{"formula": "low quartz (SiO2)", "case": "nearest-neighbor C_O–As_Si pair, minimum-energy configuration at every charge state", "xc": "r²SCAN", "remark": "not checked against measurements", "Ω_rel at q = 0 [Å3]": 28.0}